GeSiO<sub>4</sub> (space group Cmmm, #65), +0.8% biaxial strain in the (001) plane | PET-OMAD-S (machine-learned potential) | energy relative to the unstrained cell: 1.462 meV/atom | mean in-plane stress, positive in tension: 3.333 GPa
scandium tantalate (ScTaO<sub>4</sub>) (space group P-1, #2), +1% uniaxial strain along [100] | HSEsol | calculated smallest direct gap: 4.990 eV
Sn<sub>2</sub>CaSrO<sub>6</sub> (space group P4/mmm, #123) | TPSS (remark: doubtful: it includes the strain energy of another functional's geometry) | energy of formation: -2.3 eV per atom
TaWCSi (space group R3m) | DFT-LDA | energy of formation: -0.2 eV per atom
tetragonal rutile tin dioxide, +0.75% shear strain between [100] and [001] | DFT-LDA (remark: doubtful: it includes the strain energy of another functional's geometry) | energy relative to the unstrained cell: 0.178 meV/atom
Cu2FeSnSe4 (space group I-42m), +1.5% biaxial strain in the (001) plane, other dimensions held | DFT-LDA | net moment: 0.0 μB per atom
SnGe<sub>3</sub>Si<sub>2</sub>N<sub>8</sub> (space group Pm, #6), +2.4% uniaxial strain along [100], other dimensions held | PBE+D3(BJ) | calculated smallest direct gap: 2.051 eV
Cu<sub>4</sub>OS (space group P-43m, #215), -2% uniaxial strain along [111] | GGA-PBE | calculated band gap: 1.2 eV
RuMoN2 (space group R-3m) | GGA-PBE | elastic constant C13: 241.0 GPa | elastic constant C33: 417.1 GPa | elastic constant C44: 102.0 GPa | Poisson's ratio (Hill average): 0.390 | longitudinal speed of sound in a polycrystal: 6.718 km/s | transverse speed of sound in a polycrystal: 2.850 km/s
WBiI (space group P-6m2) | DFT-LDA | density of states within about 0.2 eV of the Fermi level: 0.984 states/eV per atom
GeSi3O8 (space group C2/m), -1% biaxial strain in the (100) plane | GGA-PBEsol | longest distance from Ge to its first shell of neighbours: 1.896 Å | strain normal to the (100) plane: 0.999 %
carbon (C) (space group Fd-3m, #227) | PET-MAD-S 1.6 (machine-learned potential) | bulk modulus: 413 GPa [measured: bulk modulus = 444 GPa (diamond, 298 K, isothermal, Reuss, from equation of state)]
HfZrN2 (space group P-6m2), +1.2% uniaxial strain along [0001] | vdW-DF-C09 | volume: 12 Å³ per atom
CuCo<sub>3</sub> (space group I4/mmm, #139) | GGA-PBE | Drude plasma energy (along c): 6.381 eV | resistivity times mean free path, ρλ (mean over directions): 6.373 10⁻¹⁶ Ω m² | resistivity times mean free path, ρλ (in the basal plane): 6.462 10⁻¹⁶ Ω m² | resistivity times mean free path, ρλ (along c): 6.201 10⁻¹⁶ Ω m²
Cd2HfZrO6 (space group P4/mmm) | WC (remark: doubtful) | density of states within about 0.2 eV of the Fermi level: 0.075 states/eV per atom
Ga<sub>4</sub>PtRhLi<sub>2</sub> (space group R-3m, #166), +2% biaxial strain in the (0001) plane | GGA-PBE | density of states within about 0.2 eV of the Fermi level: 0.329 states/eV per atom | energy relative to the unstrained cell: 7.062 meV/atom | mean in-plane stress, positive in tension: 3.873 GPa